First-principles data

Al$_2$SeS$_2$ (No. 12) was studied in r2SCAN+rVV10, where its in-plane electron mass equals 0.61 mₑ, its conduction-band density-of-states effective mass equals 0.99 mₑ, its N$_C$ (300 K) equals 2.5e+19 cm⁻³, its energy difference between the first and second conduction bands equals 0.33 eV, its hole effective mass equals 0.69 mₑ and its in-plane m$_h$* equals 0.46 mₑ. LuSe$_2$Br$_2$ (No. 2) was studied in r2SCAN+rVV10, where its in-plane electron mass equals 5.8 mₑ, its conduction-band density-of-states effective mass equals 6.8 mₑ, its N$_C$ (300 K) equals 4.5e+20 cm⁻³, its energy difference between the first and second conduction bands equals 1.18 eV, its hole effective mass equals 4.5 mₑ and its in-plane m$_h$* equals 5.5 mₑ. Within r2SCAN+U+rVV10, BeInVF$_6$ (No. 1) is found to have an in-plane electron mass of 30 mₑ, a conduction-band density-of-states effective mass of 16 mₑ, a N$_C$ (300 K) of 1.6e+21 cm⁻³, a separation between the lowest conduction band and the next one of the same spin of 1.63 eV, an energy separation to the opposite-spin conduction band minimum of 1.27 eV and a hole effective mass of 6.8 mₑ. GaUI$_4$ (No. 12) was studied in r2SCAN+rVV10, where its in-plane electron mass equals 0.80 mₑ, its conduction-band density-of-states effective mass equals 1.1 mₑ, its N$_C$ (300 K) equals 2.7e+19 cm⁻³, its separation between the lowest conduction band and the next one of the same spin equals 0.69 eV, its energy separation to the opposite-spin conduction band minimum equals 0.62 eV and its hole effective mass equals 7.1 mₑ. Within r2SCAN+rVV10, RbHg$_5$Br$_{11}$ (No. 12) is found to have an in-plane electron mass of 0.32 mₑ, a conduction-band density-of-states effective mass of 0.41 mₑ, a N$_C$ (300 K) of 6.5e+18 cm⁻³, an energy difference between the first and second conduction bands of 0.92 eV, a hole effective mass of 4.1 mₑ and an in-plane m$_h$* of 6.8 mₑ. ZrGeCl6 (C2/m) was studied in r2SCAN+rVV10, where its in-plane electron mass equals 1.2 mₑ, its conduction-band density-of-states effective mass equals 3.5 mₑ, its N$_C$ (300 K) equals 1.6e+20 cm⁻³, its energy difference between the first and second conduction bands equals 0.15 eV, its hole effective mass equals 0.57 mₑ and its in-plane m$_h$* equals 0.40 mₑ. Within r2SCAN+rVV10, Ag$_2$PuBr$_8$ (No. 12) is found to have an in-plane electron mass of 7.9 mₑ, a conduction-band density-of-states effective mass of 8.5 mₑ, a N$_C$ (300 K) of 6.2e+20 cm⁻³, a separation between the lowest conduction band and the next one of the same spin of 0.12 eV, a hole effective mass of 1.9 mₑ and an in-plane m$_h$* of 1.4 mₑ. Within r2SCAN+rVV10, C4H6CdClN2O4P (P-1, triclinic) is found to have an in-plane electron mass of 9.6 mₑ, a conduction-band density-of-states effective mass of 11 mₑ, a N$_C$ (300 K) of 9.2e+20 cm⁻³, an energy difference between the first and second conduction bands of 0.08 eV, a hole effective mass of 3.6 mₑ and an in-plane m$_h$* of 2.6 mₑ. Within r2SCAN+rVV10, TbErI6 (C2) is found to have an in-plane electron mass of 0.72 mₑ, a conduction-band density-of-states effective mass of 1.0 mₑ, a N$_C$ (300 K) of 2.6e+19 cm⁻³, an energy difference between the first and second conduction bands of 0.21 eV, a hole effective mass of 1.3 mₑ and an in-plane m$_h$* of 2.3 mₑ. Within r2SCAN+rVV10, LuPS$_4$ (lutetium thiophosphate) (No. 2) is found to have an in-plane electron mass of 0.68 mₑ, a conduction-band density-of-states effective mass of 1.5 mₑ, a N$_C$ (300 K) of 4.8e+19 cm⁻³, an energy difference between the first and second conduction bands of 0.59 eV, a hole effective mass of 1.7 mₑ and an in-plane m$_h$* of 1.7 mₑ. Mg$_2$VCl$_6$ (No. 12) was studied in r2SCAN+U+rVV10, where its in-plane electron mass equals 4.1 mₑ, its conduction-band density-of-states effective mass equals 14 mₑ, its N$_C$ (300 K) equals 1.3e+21 cm⁻³, its separation between the lowest conduction band and the next one of the same spin equals 0.00 eV, its hole effective mass equals 20 mₑ and its in-plane m$_h$* equals 14 mₑ. CuPd$_3$O$_8$ (No. 12) was studied in r2SCAN+rVV10, where its in-plane electron mass equals 3.2 mₑ, its conduction-band density-of-states effective mass equals 4.6 mₑ, its N$_C$ (300 K) equals 2.5e+20 cm⁻³, its separation between the lowest conduction band and the next one of the same spin equals 0.22 eV, its hole effective mass equals 2.1 mₑ and its in-plane m$_h$* equals 1.5 mₑ. C$_6$H$_{13}$N$_3$O$_{11}$P$_2$Zn$_2$ (No. 2) was studied in r2SCAN+rVV10, where its in-plane electron mass equals 46 mₑ, its conduction-band density-of-states effective mass equals 16 mₑ, its N$_C$ (300 K) equals 1.6e+21 cm⁻³, its energy difference between the first and second conduction bands equals 0.00 eV, its hole effective mass equals 16 mₑ and its in-plane m$_h$* equals 23 mₑ. Sb2OS2 (C2/m) was studied in r2SCAN+rVV10, where its in-plane electron mass equals 2.1 mₑ, its conduction-band density-of-states effective mass equals 1.2 mₑ, its N$_C$ (300 K) equals 3.2e+19 cm⁻³, its energy difference between the first and second conduction bands equals 0.23 eV, its hole effective mass equals 1.3 mₑ and its in-plane m$_h$* equals 1.6 mₑ. Within r2SCAN+rVV10, Sn$_2$O$_3$ (tin sesquioxide) (No. 12) is found to have an in-plane electron mass of 0.38 mₑ, a conduction-band density-of-states effective mass of 0.58 mₑ, a N$_C$ (300 K) of 1.1e+19 cm⁻³, an energy difference between the first and second conduction bands of 0.88 eV, a hole effective mass of 1.0 mₑ and an in-plane m$_h$* of 0.93 mₑ. santite (KB$_5$O$_6$(OH)$_4$·2H$_2$O) was studied in r2SCAN+rVV10, where its in-plane electron mass equals 0.61 mₑ, its conduction-band density-of-states effective mass equals 0.60 mₑ, its N$_C$ (300 K) equals 1.2e+19 cm⁻³, its energy difference between the first and second conduction bands equals 0.89 eV, its hole effective mass equals 11 mₑ and its in-plane m$_h$* equals 9.9 mₑ. C$_2$H$_3$CuN$_4$ (No. 14) was studied in r2SCAN+rVV10, where its in-plane electron mass equals 4.0 mₑ, its conduction-band density-of-states effective mass equals 4.8 mₑ, its N$_C$ (300 K) equals 2.7e+20 cm⁻³, its energy difference between the first and second conduction bands equals 0.00 eV, its hole effective mass equals 3.8 mₑ and its in-plane m$_h$* equals 2.6 mₑ. CaGeI$_4$ (No. 12) was studied in r2SCAN+rVV10, where its in-plane electron mass equals 0.33 mₑ, its conduction-band density-of-states effective mass equals 0.55 mₑ, its N$_C$ (300 K) equals 1e+19 cm⁻³, its energy difference between the first and second conduction bands equals 0.56 eV, its hole effective mass equals 1.2 mₑ and its in-plane m$_h$* equals 1.0 mₑ. Within r2SCAN+rVV10, LiCrP$_2$Se$_6$ (No. 5) is found to have an in-plane electron mass of 3.7 mₑ, a conduction-band density-of-states effective mass of 2.7 mₑ, a N$_C$ (300 K) of 1.1e+20 cm⁻³, a separation between the lowest conduction band and the next one of the same spin of 0.22 eV, an energy separation to the opposite-spin conduction band minimum of 0.27 eV and a hole effective mass of 1.4 mₑ. Within r2SCAN+rVV10, AgZrBr$_6$ (No. 12) is found to have an in-plane electron mass of 2.1 mₑ, a conduction-band density-of-states effective mass of 5.1 mₑ, a N$_C$ (300 K) of 2.9e+20 cm⁻³, a separation between the lowest conduction band and the next one of the same spin of 2.04 eV, a hole effective mass of 2.0 mₑ and an in-plane m$_h$* of 1.6 mₑ. Within r2SCAN+rVV10, VPS$_4$ (No. 12) is found to have an in-plane electron mass of 0.30 mₑ, a conduction-band density-of-states effective mass of 1.2 mₑ, a N$_C$ (300 K) of 3.1e+19 cm⁻³, a separation between the lowest conduction band and the next one of the same spin of 0.47 eV, a hole effective mass of 0.21 mₑ and an in-plane m$_h$* of 0.14 mₑ. Within r2SCAN+U+rVV10, Co$_2$ClF$_3$ (No. 12) is found to have an in-plane electron mass of 29 mₑ, a conduction-band density-of-states effective mass of 28 mₑ, a N$_C$ (300 K) of 3.7e+21 cm⁻³, a separation between the lowest conduction band and the next one of the same spin of 0.00 eV, a hole effective mass of 1.7 mₑ and an in-plane m$_h$* of 1.1 mₑ. Within r2SCAN+U+rVV10, TlMnBr$_4$ (No. 2) is found to have an in-plane electron mass of 1.2 mₑ, a conduction-band density-of-states effective mass of 1.5 mₑ, a N$_C$ (300 K) of 4.8e+19 cm⁻³, a separation between the lowest conduction band and the next one of the same spin of 2.71 eV, a hole effective mass of 0.99 mₑ and an in-plane m$_h$* of 0.67 mₑ. AgMnBr5 (P1) was studied in r2SCAN+U+rVV10, where its in-plane electron mass equals 17 mₑ, its conduction-band density-of-states effective mass equals 9.3 mₑ, its N$_C$ (300 K) equals 7.1e+20 cm⁻³, its separation between the lowest conduction band and the next one of the same spin equals 0.02 eV, its hole effective mass equals 7.6 mₑ and its in-plane m$_h$* equals 8.0 mₑ. Within r2SCAN+rVV10, PbHgBr4 (C2/m) is found to have an in-plane electron mass of 0.49 mₑ, a conduction-band density-of-states effective mass of 0.58 mₑ, a N$_C$ (300 K) of 1.1e+19 cm⁻³, an energy difference between the first and second conduction bands of 1.54 eV, a hole effective mass of 1.4 mₑ and an in-plane m$_h$* of 1.3 mₑ. Within r2SCAN+rVV10, NaAg$_5$Cl$_{12}$ (No. 2) is found to have an in-plane electron mass of 26 mₑ, a conduction-band density-of-states effective mass of 11 mₑ, a N$_C$ (300 K) of 9.5e+20 cm⁻³, a separation between the lowest conduction band and the next one of the same spin of 0.08 eV, a hole effective mass of 18 mₑ and an in-plane m$_h$* of 18 mₑ. Tl2Sr(SeO3)2 (C2/m) was studied in r2SCAN+rVV10, where its in-plane electron mass equals 0.57 mₑ, its conduction-band density-of-states effective mass equals 0.72 mₑ, its N$_C$ (300 K) equals 1.5e+19 cm⁻³, its energy difference between the first and second conduction bands equals 1.12 eV, its hole effective mass equals 1.5 mₑ and its in-plane m$_h$* equals 2.8 mₑ. Within r2SCAN+rVV10, In$_2$Sn$_2$S$_5$ (No. 12) is found to have an in-plane electron mass of 0.30 mₑ, a conduction-band density-of-states effective mass of 0.57 mₑ, a N$_C$ (300 K) of 1.1e+19 cm⁻³, an energy difference between the first and second conduction bands of 0.46 eV, a hole effective mass of 0.27 mₑ and an in-plane m$_h$* of 0.35 mₑ. Within r2SCAN+rVV10, GdScBr$_6$ (No. 5) is found to have an in-plane electron mass of 47 mₑ, a conduction-band density-of-states effective mass of 20 mₑ, a N$_C$ (300 K) of 2.3e+21 cm⁻³, a separation between the lowest conduction band and the next one of the same spin of 0.00 eV, an energy separation to the opposite-spin conduction band minimum of 0.05 eV and a hole effective mass of 1.6 mₑ. Within r2SCAN+rVV10, NaSnBrCl$_2$ (No. 11) is found to have an in-plane electron mass of 0.52 mₑ, a conduction-band density-of-states effective mass of 1.3 mₑ, a N$_C$ (300 K) of 3.7e+19 cm⁻³, an energy difference between the first and second conduction bands of 0.54 eV, a hole effective mass of 1.1 mₑ and an in-plane m$_h$* of 1.1 mₑ. Within r2SCAN+rVV10, Ba(NH3)2S2 (P-1) is found to have an in-plane electron mass of 0.41 mₑ, a conduction-band density-of-states effective mass of 1.1 mₑ, a N$_C$ (300 K) of 2.8e+19 cm⁻³, an energy difference between the first and second conduction bands of 0.10 eV, a hole effective mass of 1.6 mₑ and an in-plane m$_h$* of 1.1 mₑ. Within r2SCAN+rVV10, UI3Cl (C2/m) is found to have an in-plane electron mass of 2.9 mₑ, a conduction-band density-of-states effective mass of 2.1 mₑ, a N$_C$ (300 K) of 7.9e+19 cm⁻³, a separation between the lowest conduction band and the next one of the same spin of 0.12 eV, an energy separation to the opposite-spin conduction band minimum of 1.04 eV and a hole effective mass of 11 mₑ.